{"compound": "Bi₂S₂Te", "space_group": "R3m", "system": "two-dimensional crystal, 2 layers", "method": "DFT-LDA", "theoretical band gap Eg [eV]": 0.28}
{"compound": "TiNbMo", "space_group": "P3m1", "method": "HSE03+SOC", "theoretical band gap Eg [eV]": 0.00}
{"compound": "TiMoSe₄", "space_group": "C2/m", "method": "HSE03", "theoretical band gap Eg [eV]": 0.00}
{"compound": "ordered In₀.₅Ga₀.₅Se", "space_group": "Imm2", "system": "two-dimensional crystal, 1 layer", "method": "r²SCAN+D3(BJ)", "theoretical band gap Eg [eV]": 2.08}
{"compound": "Pt3ZnPbSb", "space_group": "Amm2", "method": "HSE06 hybrid DFT", "theoretical band gap Eg [eV]": 0.00}
{"compound": "ZrTi₂SnSe₈", "space_group": "P2/m", "system": "two-dimensional crystal, 2 layers", "method": "HSE06+D3(BJ)", "theoretical band gap Eg [eV]": 0.47}
{"compound": "Ca₃Mg₄Y₂(101̄0)", "space_group": "P3̄m1", "system": "9.5 Å film", "method": "HISS", "theoretical band gap Eg [eV]": 0.00}
{"compound": "BaCuAs", "space_group": "I4₁md", "method": "HSE06 hybrid DFT", "theoretical band gap Eg [eV]": 0.70}
{"compound": "Ta₂AuAl(110)", "space_group": "P4mm", "system": "6.0 Å film", "method": "HSEsol", "theoretical band gap Eg [eV]": 0.00}
{"compound": "KCuTe(112̄0)", "space_group": "P6₃/mmc", "system": "4.4 Å film", "method": "DFT-LDA", "theoretical band gap Eg [eV]": 2.11}
{"compound": "SrNiF₆", "space_group": "R3̄m", "method": "HSE06 hybrid DFT", "theoretical band gap Eg [eV]": 4.10}
{"compound": "Cs2PbCl2At2", "space_group": "I4/mmm", "system": "(100) surface, 11.3 Å film", "method": "DFT-LDA", "theoretical band gap Eg [eV]": 2.19}
{"compound": "SrMg₂InSn(100)", "space_group": "I4mm", "system": "7.0 Å film", "method": "r²SCAN+SOC", "theoretical band gap Eg [eV]": 0.00}
{"compound": "TaRh₄", "space_group": "I4/mmm", "method": "PBEsol+DMFT", "theoretical band gap Eg [eV]": 0.00}
{"compound": "BSe", "space_group": "P3̄m1", "method": "HSEsol", "theoretical band gap Eg [eV]": 2.81}
{"compound": "Hg(101̄1)", "space_group": "P6₃/mmc", "system": "10.0 Å film", "method": "HISS", "theoretical band gap Eg [eV]": 0.00, "expt.": "bulk Hg (solid, R-3m): band gap = 0 eV (a metal, no gap)"}
{"compound": "Pt4CuSn", "space_group": "C2/m", "system": "(100) surface, 8.8 Å film", "method": "HSE12s", "theoretical band gap Eg [eV]": 0.00}
{"compound": "SrPt2As2", "space_group": "P21/c", "method": "HSEsol", "theoretical band gap Eg [eV]": 0.00, "expt.": "SrPt2As2 (incommensurate orthorhombic variant of CaBe2Ge2 type): band gap = 0 eV (a metal, no gap)"}
{"compound": "InSbSe3", "space_group": "Cmc21", "system": "sheet, 1 layer", "method": "HSE06+D3", "theoretical band gap Eg [eV]": 0.93, "expt.": "bulk InSbSe3 (α, orthorhombic): band gap = 1.1 eV"}
{"compound": "rock-salt LaN", "space_group": "Fm3̄m", "method": "HSE06 hybrid DFT", "theoretical band gap Eg [eV]": 0.78}
{"compound": "MgIr₂Zn₆", "space_group": "R3̄m", "method": "HSE12s", "theoretical band gap Eg [eV]": 0.00}
{"compound": "Ca₅Ag(100)", "space_group": "C2/m", "system": "12.1 Å film", "method": "HSE06 hybrid DFT", "theoretical band gap Eg [eV]": 0.00}
{"compound": "MoAu5", "space_group": "Amm2", "method": "HSE06 hybrid DFT", "theoretical band gap Eg [eV]": 0.00}
{"compound": "Sc₄AgIn₂Ga(101̄0)", "space_group": "R3̄m", "system": "5.6 Å film", "method": "r2SCAN meta-GGA", "theoretical band gap Eg [eV]": 0.00}
{"compound": "Li₂Ba₂SbBi(112̄0)", "space_group": "P6̄m2", "system": "7.4 Å film", "method": "r²SCAN+D4", "theoretical band gap Eg [eV]": 0.47}
{"compound": "MoZnInF6", "space_group": "P312", "system": "(11-20) surface, 8.2 Å film", "method": "HSE06 hybrid DFT", "theoretical band gap Eg [eV]": 2.99}
{"compound": "CaIn₂Ir₄Ge₄(001)", "space_group": "I4̄2m", "system": "13.1 Å film", "method": "vdW-DF3-opt1", "theoretical band gap Eg [eV]": 0.00}
{"compound": "TiNbV(110)", "space_group": "P4/nmm", "system": "8.9 Å film", "method": "r²SCAN+rVV10", "theoretical band gap Eg [eV]": 0.00}
{"compound": "Pt2Co3NiCu6", "space_group": "Cm", "method": "r2SCAN meta-GGA", "theoretical band gap Eg [eV]": 0.00}
{"compound": "PdNi₂P(001)", "space_group": "Cmcm", "system": "6.5 Å film", "method": "r²SCAN+rVV10", "theoretical band gap Eg [eV]": 0.00}
{"compound": "Au3In2Sb", "space_group": "Cmcm", "system": "(010) surface, 3.7 Å film", "method": "r2SCAN meta-GGA", "theoretical band gap Eg [eV]": 0.00}
{"compound": "V₃Cu₂(001)", "space_group": "I4/mmm", "system": "6.9 Å film", "method": "HSE06 hybrid DFT", "theoretical band gap Eg [eV]": 0.00}